Calculated properties

CSe2 (#64), at p = 0.5 GPa / HSE06+D3 / calculated band gap: 2.9 eV
SnPb4S2Te3 (#107), under biaxial strain of -0.8% in the (001) plane / HSE / calculated band gap: 0.3 eV
Nb3Ru5Co4 intermetallic (#47) / optB86b-vdW / calculated band gap: 0.0 eV
In4NP3 (#156) / HSE / calculated band gap: 0.0 eV
Ta6GaSi (P-6m2) / AM05 / calculated band gap: 0.0 eV
VAsO5 (#129) / HSE06+D3 / calculated band gap: 3.4 eV
molybdenum vanadium sulfide (Mo3VS8) (#187), under biaxial strain of +0.75% in the (0001) plane / MS-B86bl / calculated band gap: 0.0 eV
scandium aluminum oxide (Sc3AlO) (#221) / r²SCAN / calculated band gap: 0.0 eV